First-principles data

| Crystal | Symmetry | Case | Method | Remark | Conduction-band effective mass [m0] | measured |
|---|---|---|---|---|---|---|
| Zn6SeTe5 | P3m1 | -1% uniaxial strain along [1-100] | PBEsol | - | 0.11 | - |
| La₅YO₉ | P3m1 | under +6.75% shear between [0001] and [11̄00] | r2SCAN | doubtful | 1.41 | - |
| CsPbI₃ | Pm3̄m | in the CsPbBr₃ lattice | PBE+D3 | - | 0.07 | - |
| WS2 | P63/mmc | +4.5% shear strain between [11-20] and [0001] | GFN1-xTB (tight binding) | doubtful | 0.84 | - |
| tetragonal AgInS₂ | - | (110) in-plane biaxial strain of -3% | r2SCAN+rVV10 | - | 0.13 | - |
| double perovskite Ca₃WO₆ | - | (001) in-plane biaxial strain of +0.8% | PBE | - | 1.14 | - |
| SrTiO3 | P4mm | +1.6% biaxial strain in the (001) plane, other dimensions held | PBE | - | 0.59 | SrTiO3 (phase not stated): electron mass 5 m_e (1.4e+20 carriers per cm³, 0.3 to 4 K, density-of-states, all ellipsoids, n-type, electronic heat capacity) |
| MgGaAlO₄ | Imma | uniaxial [100] strain of -0.8% | PBEsol | - | 0.33 | - |
| monoclinic NiP₂ | - | (100) in-plane biaxial strain of -0.8% | LDA | doubtful: the gap is so narrow that the bands may be inverted | 0.08 | - |
| MgZnTe₂ | P4̄m2 | - | SCAN | - | 0.15 | - |
| BaCaSn2O6 | P4/mmm | - | PW91 | - | 0.17 | - |
| Mg₂SnGeN₄ | Pc | - | PBE | - | 0.21 | - |
| SnZnO2 | P4mm | - | r2SCAN+D3(BJ) | - | 0.53 | - |
| Sn3SSe5 | - | sheet, +2% biaxial strain in its plane | GLLB-SC | doubtful | 0.36 | - |
| WMoS₂Se₂ | Cm | (100) in-plane biaxial strain of +0.75% | PBE+D3(BJ) | doubtful | 0.63 | - |
| cubic SrSnO₃ | Pm3̄m | - | optB88-vdW | - | 0.16 | - |